Task: estimate the r²SCAN result for Pt2CuB [Cmcm].
Answer: wavelength (dip in reflectance) 720 nm and reflectance (dip in reflectance) 51 %